Computed values

Calculations on ZnSnF4 (space group P-1) with r²SCAN (remark: without LO-TO splitting) yield a highest optical phonon frequency at Γ of 486 cm-1.
With r2SCAN+rVV10, we obtain for Ba2GaSbO (space group P2_1/m) (remark: without LO-TO splitting) a highest optical phonon frequency at Γ of 479 cm-1.